DFT results

Calculations on Ag2CaO12V4 [P4/nbm, #125] with r2SCAN meta-GGA yield a wavenumber of the highest-lying longitudinal polar phonon of 963 1/cm. With r²SCAN+U and HSE06, we obtain for Ga2O9V4 [C2/c, #15] a wavenumber of the highest-lying longitudinal polar phonon of 742 1/cm. Calculations on CaMg3O4 [Cmmm] with r2SCAN meta-GGA yield a wavenumber of the highest-lying longitudinal polar phonon of 682 1/cm. Calculations on Mg4NiO5 [C2/m, #12] with r²SCAN+U and HSE06 yield a wavenumber of the highest-lying longitudinal polar phonon of 701 1/cm. Calculations on AsInSe3 [Cmc21, #36] with r²SCAN and r²SCAN+rVV10 yield a wavenumber of the highest-lying longitudinal polar phonon of 253 1/cm. Calculations on Rb2PdTe2 [Immm] with r²SCAN and r²SCAN+rVV10 yield a wavenumber of the highest-lying longitudinal polar phonon of 202 1/cm. With r²SCAN and HSE06, we obtain for Ba2CuTeO6 [P-1] a wavenumber of the highest-lying longitudinal polar phonon of 720 1/cm. With r2SCAN meta-GGA, we obtain for Cr2GaO8Rb [C2/m, #12] a wavenumber of the highest-lying longitudinal polar phonon of 1043 1/cm. Calculations on C3H5NO2SZn [P212121] with r²SCAN and r²SCAN+rVV10 yield a wavenumber of the highest-lying longitudinal polar phonon of 3539 1/cm. With r²SCAN and r²SCAN+rVV10, we obtain for CaPo [Fm-3m, #225] a wavenumber of the highest-lying longitudinal polar phonon of 199 1/cm. Calculations on FeO4V2 [I41/a, #88] with r²SCAN+U and HSE06 yield a wavenumber of the highest-lying longitudinal polar phonon of 705 1/cm. Calculations on B2S3 [P21/c, #14] with r²SCAN and r²SCAN+rVV10 yield a wavenumber of the highest-lying longitudinal polar phonon of 1045 1/cm. With r²SCAN and r²SCAN+rVV10, we obtain for CdIn4P4Se [R3m] a wavenumber of the highest-lying longitudinal polar phonon of 339 1/cm. With r²SCAN and r²SCAN+rVV10, we obtain for ordered CdGe0.5Si0.5As2 [I-4, #82] a wavenumber of the highest-lying longitudinal polar phonon of 389 1/cm. With r2SCAN meta-GGA, we obtain for As4CdGa4Se [R3m, #160] a wavenumber of the highest-lying longitudinal polar phonon of 280 1/cm. With r2SCAN meta-GGA, we obtain for Ba4AgCuO6 [Cmcm] a wavenumber of the highest-lying longitudinal polar phonon of 610 1/cm.